Zn2NbHf (#123), Vac_Hf (q = 0) center, pure-element reservoirs, 32-atom supercell by MACE-MPA-0 (machine-learned potential) → formation energy 2.31 eV
PtIr2Co3Ti2 (#12) by LDA (VWN) → calculated energy gap 0.00 eV
CoRuMoSi3 (#160) by r2SCAN → DOS within ~0.4 eV of EF 0.334 states/eV per atom
Al3Np (#221), Vac_Np (q = 0) center, 32-atom cell, Al-rich growth conditions by PBEsol → formation energy 1.95 eV
CrCuSr2O3S (#129), (100) facet, film thickness 3.9 Å by PBEsol → maximum atom-resolved spin moment 2.312 Bohr magnetons
Al4CoRhRu2 (#160) by PBEsol (remark: without LO-TO splitting) → maximum zone-center phonon frequency (no LO-TO splitting) 367 1/cm
CoRh (#12), (001) facet, film thickness 12.9 Å by PBEsol (remark: doubtful) → magnetic moment 1.10 Bohr magnetons per atom
Hf5C4N (#12), Ti_Hf center (site 1 of 3), 1/15 substitution by SCAN+rVV10 → DOS within ~0.4 eV of EF 0.152 states/eV per atom
NiHfP (#62) by PBEsol → DOS within ~0.4 eV of EF 0.493 states/eV per atom
CdAuCsSe2 (#12), Vac_Se (q = 0) center, pure-element reservoirs, 30-atom supercell by mBEEF (remark: doubtful: it includes the strain energy of another functional's geometry) → formation energy 1.75 eV
ordered Mg0.4Cd0.6S0.2Te0.8 (#44) by PBEsol+D3(BJ) → harmonic mean of the directional hole effective masses 0.468 mₑ
AlGaNSb (#9) by r2SCAN → calculated largest energy gap near the Fermi level 0.767 eV, calculated energy separation between the highest filled and lowest empty states 0.767 eV
AuAgRb2H6 (#139), (100) facet, film thickness 5.8 Å by MS-PBEl (remark: doubtful: it includes the strain energy of another functional's geometry) → surface energy σ 0.10 J m-2
VRh3 (Pm-3m), Cr substituting for V, 1 in 8 by r2SCAN → DOS within ~0.4 eV of EF 0.751 states/eV per atom, degree of spin polarisation around EF 12.25 %, maximum atom-resolved spin moment 2.871 Bohr magnetons
SnZrS2Se2 (#31) by rVV10 (remark: without LO-TO splitting) → maximum zone-center phonon frequency (no LO-TO splitting) 302 1/cm
Ga4InP3NSb (#8) by HSE06 → calculated energy gap 0.00 eV
LaKSiSe4 (#4), Se_Si (q = 0) center, pure-element reservoirs, 28-atom supercell by SevenNet-l3i5 (machine-learned potential) → formation energy 2.56 eV
AlCuRh2 (#225), (110) facet, film thickness 8.3 Å by HSE06 (remark: doubtful: it includes the strain energy of another functional's geometry) → surface energy σ 2.02 J m-2
VMgO2 (#12), Va_V (q = 0) center, pure-element reservoirs, 32-atom supercell by PBEsol → formation energy -1.45 eV
ZnCaSr4 (#123), (110) facet, film thickness 11.1 Å by v2-sregTM (remark: doubtful) → DOS within ~0.2 eV of EF 1.170 states/eV per atom
Pd3NiCo12 (#187) by optPBE-vdW (remark: doubtful: it includes the strain energy of another functional's geometry) → ΔEf 0.08 eV per atom
MgRuGa, (100) film, about 10 Å thick (on the ordered crystal's own axes), with In for the outermost Ga by r2SCAN → DOS within ~0.2 eV of EF 0.693 states/eV per atom
SrTiSb2 (R-3m), (11-20) surface, 4.1 Å film by PET-OMAD-S (machine-learned potential) → surface energy σ 0.57 J m-2
TaRh2 (Pnma), (001) surface, 8.2 Å film by PBEsol → DOS within ~0.2 eV of EF 0.540 states/eV per atom
OsGa2 (Fddd), (001) surface, 8.7 Å film by WC (remark: doubtful: it includes the strain energy of another functional's geometry) → surface energy σ 2.00 J m-2
CuRh3 (#187), (11-20) facet, film thickness 6.7 Å by HSE12 (remark: doubtful: it includes the strain energy of another functional's geometry) → surface energy σ 2.18 J m-2
Pd8Fe2Cr (#12) by r2SCAN+rVV10 (remark: not the ground state; doubtful: it includes the strain energy of another functional's geometry) → ΔEf -0.13 eV per atom
CuGeP2 (#122), (110) facet, film thickness 5.6 Å by HSE06 → calculated energy gap 0.00 eV
PdNi2Sn4 (R-3m) by HISS → DOS within ~0.2 eV of EF 0.261 states/eV per atom
Sc3ZnN (Cmcm), (110) surface, 6.3 Å film by PBEsol → surface energy σ 1.54 J m-2
Sc5SiS4 (#87), Al_Si center, 1/4 substitution by PBEsol → substitutional energy 1.70 eV
Fe4Mn3 (#160) by r2SCAN (remark: not the ground state; doubtful) → volume per atom 13.3 Å³ per atom